Computed values

BEEF-vdW predicts that Cu4InPd (F-43m, #216) has a formation energy per atom of -0.09 eV/atom.

optB86b-vdW predicts that CaCl2N2 (C2/m, #12) has a formation energy per atom of -1.60 eV/atom.

revTPSS gives MoNTi (P31m, #157) (remark: doubtful: it includes the strain energy of another functional's geometry) a formation energy per atom of -0.96 eV/atom.

r2SCAN predicts that MgTe4Zn3 (Pm, #6) has a formation energy per atom of -0.67 eV/atom.

BEEF-vdW gives SrCaCd2Sn2 (P3m1) a formation energy per atom of -0.50 eV/atom.

PET-OMAD-S (machine-learned potential) gives AlAsP2Sb2 (P-3m1, #164) a formation energy per atom of -0.03 eV/atom.

LDA predicts that AgAuBr6 (R-3, #148) has a formation energy per atom of -0.38 eV/atom.

MS-PBEl predicts that Ga2MgO6Si (I4/m, #87) has a formation energy per atom of -1.76 eV/atom.

MACE-MPA-0 (machine-learned potential) gives PdTiZr (P4/nmm, #129) a formation energy per atom of -0.46 eV/atom.

r²SCAN+rVV10 predicts that Br4CoF4Ni3 (Cm, #8) (remark: not the ground state) has a formation energy per atom of -1.49 eV/atom.

PBEsol gives Be4CdSSe4 (Imm2, #44) a formation energy per atom of -0.76 eV/atom.

WC gives AgCuIn4 (P4/mmm, #123) a formation energy per atom of -0.04 eV/atom.